{"formula": "monoclinic (P21/c) HfO2 with Ca on 6.25% of the cation sites and Nb on 12.5% of the cation sites", "case": "stress-free, one quasi-random Hf26Nb4Ca2O64 cell", "xc": "r2SCAN", "remark": "not checked against measurements", "ε∞ (mean)": 4.70}
{"formula": "monoclinic HfO2", "sg": "P21/c", "case": "Lu on Hf's site, charge +1, spin 1, about C1 symmetry, nucleus: Hf with 7 O at 2.04 to 2.23 Å, 2.14 Å from the atom with the most spin", "xc": "r²SCAN on HSE06 geometries", "remark": "a lower, rearranged state exists", "net spin within the atom's Voronoi cell [electrons]": -0.015}
{"formula": "amorphous In-Ga-Zn-O (In:Ga:Zn = 2:1:1)", "case": "O atom (bonded to 2 In and 1 Ga; 1.87 Å from the defect) at interstitial H (charge +1; as a hydroxyl; nearest metals Ga at 2.3 Å, In at 2.6 Å, In at 2.8 Å, Ga at 3.1 Å and In at 3.2 Å)", "xc": "r2SCAN", "remark": "not checked against measurements; a learned potential made the glass; includes a lasting rearrangement of the glass; without the cell's charged background, about 0.2 eV higher per unit of positive charge; with the core hole its sign may differ", "initial-state ΔBE(O 1s) vs. the O mean in the defect-free film [eV]": 0.03, "O 1s binding energy shift in the initial-state approximation, relative to the same atom without the defect [eV]": 0.15}
{"formula": "Si", "sg": "Fd-3m", "case": "interstitial Ru at the 30° Shockley partial, Burgers vector 1/6⟨112⟩, line along ⟨110⟩, glide plane (111), core structure: glide set, with its core atoms paired along the line, one defect per 15.4 Å of line", "xc": "dielectric-dependent r²SCAN hybrid on r²SCAN geometries", "remark": "the same calculation in r2SCAN missed its lab check", "Eb to the dislocation (q = 0, Eb > 0 attractive) [eV]": 0.44}
{"formula": "α-Al₂O₃", "sg": "R3̄c", "case": "manganese atom occupying an aluminum lattice site (Mn_Al), charge -1, spin 5/2, about C3 symmetry, nucleus: Al with 6 O at 1.80 to 2.00 Å, 3.16 Å from the atom with the most spin, mean of 3 alike", "xc": "r²SCAN on HSE06 geometries", "remark": "the isotropic part lacks core polarization", "isotropic ²⁷Al HFCC [MHz]": 1.44, "²⁷Al anisotropic hyperfine constant b (A∥ = a + 2b) [MHz]": 0.63}
{"formula": "α-quartz SiO₂(0001) with 9.7 geminal OH groups per nm²", "case": "etch step (*O)2Si(OH)2 + HF(g) + NH3(g) → (*O)SiF(OH)2 + *OH + NH3(g) (HF breaking the Si-O back bond, with NH3 as the proton's relay), surface unit cell of 1.44 nm²", "xc": "r²SCAN+rVV10", "remark": "not checked against measurements; a proton is already shared or passed in the adsorbed state", "E_coads of both molecules before reaction (negative if bound) [eV]": -1.43}
{"formula": "Bi diffusion in fcc Ir (bulk)", "xc": "PBEsol", "remark": "the same calculation in r2SCAN missed its lab check", "Bi_Ir–V_Ir pair migration barrier [eV]": 2.85}
{"formula": "CH₃CH₂OH* → CH₃CH₂O* + H* on Rh(111) precovered with 3.0 PF₃/nm²", "case": "1.01 nm² surface supercell", "xc": "harmonic transition-state theory on RPBE//rev-vdW-DF2", "remark": "the reactant is unbound in this method, so this means little", "decadic logarithm of the forward rate coefficient in s⁻¹ at 200 °C": 5.5, "decadic logarithm of the forward rate coefficient in s⁻¹ at 300 °C": 6.8, "decadic logarithm of the forward rate coefficient in s⁻¹ at 400 °C": 7.8}
{"formula": "bulk GaSb (F-43m) in which Te substitutes for 6.25% of the Sb (N_Te = 1.1×10²¹ cm⁻³)", "case": "regular array of uncharged dopant atoms, r2SCAN+rVV10-optimized cell of the undoped host, spin-orbit effects omitted", "xc": "TASK on r²SCAN geometries", "remark": "the same calculation in HSE06 missed its lab check; the sampled k-points may miss some valleys", "upward shift of the absorption onset energy (pristine host, same electron density, uniform neutralising background) [eV]": 0.744, "m*e,opt of the undoped host at matched carrier density with jellium compensation [m₀]": 0.202, "unscreened Drude plasma energy with the dopants replaced by jellium at the same free-electron density [eV]": 2.74}
{"formula": "amorphous Ga-Zn oxide (Ga:Zn = 1:2)", "case": "O atom (bonded to 1 Ga and 3 Zn; 2.65 Å from the defect) at an O vacancy holding one H (charge +1; as H on metal; the missing O was bonded to 1 Ga and 3 Zn; nearest metals Ga at 1.9 Å, Zn at 2.0 Å, Zn at 2.5 Å, Zn at 2.6 Å and Zn at 3.5 Å)", "xc": "HSE06 on r²SCAN geometries", "remark": "such values missed their lab check; a learned potential made the glass", "¹⁷O quadrupolar coupling constant C_Q [MHz]": 1.83}
{"formula": "perovskite-phase BaZrO₃ with 2 interstitial hydrogen and 1 barium vacancy for every 8 formula units", "case": "lowest-energy supercell configuration found, free of stress, orthorhombic Pmm2, pseudocubic cell edges a ≤ b ≤ c, single domain at 0 K, clamped cell", "xc": "PBEsol", "remark": "not checked against measurements", "εr along a between E = −1 and +1 MV/cm": 46.1, "ΔPa at E = 1 MV/cm [μC cm⁻²]": 3.99, "dielectric energy density under a field of 1 MV/cm applied along a [J/cm³]": 2.00}
{"formula": "a single Bi adatom at an A step (with a square microfacet) of Ag(111)", "xc": "PBEsol", "step-foot site energy referenced to the terrace [eV]": -0.844}
{"formula": "Ni(111) (one adatom)", "case": "reaction NiCl2* + TMEDA(g) → NiCl2(TMEDA)* (TMEDA = tetramethylethylenediamine) at the added Ni atom (originally bonded to 3 Ni), surface unit cell of 1.30 nm²", "xc": "r²SCAN+rVV10", "remark": "not checked against measurements; a state may be metastable", "energy change on ligand uptake [eV]": -1.97}
{"formula": "C(110):H diamond", "case": "neutral S atom on C's site, surface cell area 1.07 nm²", "xc": "rev-vdW-DF2//r²SCAN+rVV10", "remark": "r2SCAN+rVV10 missed its lab check; a carrier lies partly on the slab's underside; includes a rearrangement of the surface; its electronic state is in doubt; the reference's carrier lies at the surface, so it depends on that one's depth", "segregation energy from the fifth atomic layer to the top atomic layer, with that site's H gone to the gas as ½ H2 (negative if favourable) [eV]": -5.74}
{"formula": "GaAs", "case": "gallium–nitrogen defect pair (Ga_As–N_As), charge -1, spin 1/2, about C1 symmetry, nucleus: Ga with 3 As at 2.44 to 2.48 Å and 1 Ga at 2.50 Å, 2.5 Å from the atom with the most spin", "xc": "HSE06", "remark": "the isotropic part lacks core polarization", "gallium-69 contact hyperfine constant [MHz]": 475, "dipolar hyperfine coupling T(⁶⁹Ga) (A∥ = A_iso + 2T) [MHz]": 58.1}
{"formula": "t-phase Hf₀.₇₅Zr₀.₂₅O₂ (P42/nmc) with 6.25% Ca (cation-site basis) and 3.12% compensating O vacancies (O-site basis)", "case": "cell and ions relaxed to zero stress, single Hf₂₃Zr₇Ca₂O₆₂ SQS cell", "xc": "r²SCAN+rVV10", "remark": "the tetragonal cell is distorted, and is tetragonal only on average", "V/N_cation [Å³]": 33.35}